## B substituting for Si at the coincidence interface of tetragonal MoSi2(110) with β-Si3N4(0001), solute coverage 1 atom per 0.53 nm², 3:1 coincidence cell, 29.9° rotation, Si3N4 strained 3.1% and 2.8%
r2SCAN results
remark: this method missed its lab check; an idealized interface, with no sites tried inside the Si3N4; may not be fully relaxed; the fracture surfaces are metastable
Δ(2γ_int) per solute atom in the Rice-Wang model, solute on the MoSi2 fracture surface (negative = embrittling): 0.35 eV
ΔW_sep/A, solute on the MoSi2 fracture surface: 0.11 J m⁻²

## H at the Σ9 (114)[1-10] symmetric tilt grain boundary in bcc Mo, one solute atom per 0.84 nm²
r2SCAN results
remark: only its sign was checked against measurements
change in ideal work of separation per segregant atom, Rice-Wang thermodynamic model, segregant at its most favourable site on either fracture surface (negative if embrittling): -0.58 eV
segregation-induced change in ideal work of fracture per unit area, solute at its most stable site on either fracture surface: -0.11 J m⁻²

## Si-site B at the (131) twin boundary in the C54 phase of TiSi2, 1 solute atom per 0.73 nm², axes chosen with a < b < c
r2SCAN results
remark: not checked against measurements
Rice-Wang change in work of separation per solute atom, solute left in its as-cleaved position (negative if embrittling): 0.11 eV
ΔW_sep per unit area, no solute redistribution after cleavage: 0.02 J m⁻²
free surface segregation energy E_seg (bulk TiSi2 substitutional reference, solute not moved from its as-cleaved site, exothermic negative): -0.98 eV

## Rh (fcc) sigma-7 (321)[-111] symmetric tilt grain boundary with N solute, A = 0.81 nm² per solute
PBEsol results
remark: only its sign in r2SCAN was checked against measurements
Rice-Wang change in work of separation per solute atom, solute left in its as-cleaved position (negative if embrittling): -1.26 eV

## Cl replacing W at the coincidence heterointerface of the tetragonal polymorph of WSi2, (110) face, and the Ta-terminated (0001) face of WC-prototype TaN, solute coverage 1 atom per 0.71 nm², 4:9 coincidence cell, 0.2° rotation, TaN strained 3.1% and 2.3%
RPBE results
remark: the same calculation in r2SCAN missed its lab check; an idealized interface, with no sites tried inside the TaN; the conductor would break within itself first
Δ(2γ_int) per solute atom in the Rice-Wang model, solute on the WSi2 fracture surface (negative = embrittling): -3.50 eV

## Cl segregated to the coincidence interface between Ru(0001) and Si-terminated 3C-SiC(111), solute coverage 1 atom per 0.76 nm², 4:3 coincidence cell, 30° rotation, SiC strained 1.4% and 1.4%
PBEsol results
remark: the same calculation in r2SCAN missed its lab check; an idealized interface, with no sites tried inside the SiC; includes a transfer of charge that parted faces wouldn't have
Δ(2γ_int) per solute atom in the Rice-Wang model, solute on the SiC fracture surface (negative = embrittling): -5.14 eV

## boron incorporated interstitially at the coincidence phase boundary between Si-terminated, (111)-oriented CoSi2 and (0001)-oriented titanium, areal solute density 1/0.86 nm⁻², commensurate 7:12 surface cells, θ = 10.9°, ε(Ti) = -2.2%, -2.2%
r2SCAN results
remark: this method missed its lab check; an idealized interface, with no sites tried inside the Ti; the partner has distorted; the fracture surfaces are metastable; the host has moments that may be an artifact; the interface was relaxed in a higher electronic state; the conductor would break within itself first
Rice-Wang change in cleavage work per impurity atom (negative when embrittling), impurity left on the Ti side of the cleaved interface: -0.06 eV
solute-induced change in work of separation, with the solute on the Ti side after fracture: -0.01 J m⁻²

## Sb substituting for Si at the metastable form of the coincidence interface of Si-terminated NiSi2(111) with O-terminated α-quartz SiO2(0001), solute coverage 1 atom per 0.88 nm², 7:4 coincidence cell, 19.1° rotation, SiO2 strained 2.4% and 2.4%
PBEsol results
remark: the same calculation in r2SCAN missed its lab check; an idealized interface, with no sites tried inside the SiO2; the partner has distorted; the clean interface may be only metastable; the fracture surfaces are metastable; the conductor would break within itself first; the bare oxygen-rich face may have a lower form
Δ(2γ_int) per solute atom in the Rice-Wang model, solute on the NiSi2 fracture surface (negative = embrittling): -0.62 eV